{"formula": "Al2AsSb", "sg": "P-4m2", "case": "(1,1) superlattice", "xc": "r2SCAN", "me* [m_0]": 0.19}
{"formula": "AsKSSe", "sg": "Cc", "xc": "PBEsol", "me* [m_0]": 0.65}
{"formula": "half-Heusler HfPtGe", "sg": "F-43m", "xc": "optB88-vdW", "me* [m_0]": 0.20}
{"formula": "MgHgZnSe3", "sg": "P3m1", "xc": "r²SCAN+D4", "me* [m_0]": 0.09}
{"formula": "LaLiNaTe4Y", "sg": "P2/m", "xc": "mBJ", "remark": "doubtful", "me* [m_0]": 0.65}
{"formula": "Ge2Pt3SiTi3", "sg": "P3m1", "xc": "r2SCAN", "me* [m_0]": 0.57}
{"formula": "Cs2Na2Cd2Te3Se", "sg": "C2", "xc": "optB88-vdW", "me* [m_0]": 0.15}
{"formula": "CdH6IrK", "sg": "F-43m", "xc": "LDA (VWN)", "me* [m_0]": 0.90}
{"formula": "In3N6Sc2Y", "sg": "P3m1", "xc": "r2SCAN", "me* [m_0]": 0.56}
{"formula": "LiAlS2", "sg": "R-3m", "xc": "r2SCAN", "me* [m_0]": 0.51}
{"formula": "AlH4Na", "sg": "Cmcm", "xc": "r²SCAN+D3(BJ)", "me* [m_0]": 0.83}
{"formula": "KMg2BO3Br2", "sg": "R32", "xc": "r2SCAN", "me* [m_0]": 0.45}
{"formula": "Ag2BiBr4Cl2Na", "sg": "P1", "xc": "TM", "me* [m_0]": 0.94}
{"formula": "HgZn2SSe2", "sg": "Cm", "xc": "PBEsol", "me* [m_0]": 0.06}
{"formula": "ClHORb2", "sg": "P21/m", "xc": "optPBE-vdW", "me* [m_0]": 0.43}
{"formula": "Al4AsP3", "sg": "Amm2", "xc": "WC", "me* [m_0]": 0.30}